When polar orthorhombic (Pca21) Hf0.5Zr0.5O2 with Gd on 6.25% of the cation sites and compensating vacancies on 1.56% of the O sites (epitaxially strained to the (001) plane of the polar phase at +2% biaxial strain, in its own lowest-energy orientation, single Hf15Zr15Gd2O63 SQS) is calculated with DFT (PBEsol) (remark: not checked against measurements), the shortest edge of the pseudocubic cell is 4.993 Å, the middle edge of the pseudocubic cell is 5.154 Å and the longest edge of the pseudocubic cell is 5.364 Å.

When antipolar orthorhombic Pbca ZrO2 with a gadolinium cation fraction of 12.5% and a compensating oxygen-vacancy concentration of 3.12% of O sites (epitaxially strained to the (001) plane of the polar phase at 0% biaxial strain, in its own lowest-energy orientation, single Zr28Gd4O62 SQS) is calculated with DFT (r2SCAN) (remark: not checked against measurements), the shortest edge of the pseudocubic cell is 5.122 Å, the middle edge of the pseudocubic cell is 5.156 Å and the longest edge of the pseudocubic cell is 5.309 Å.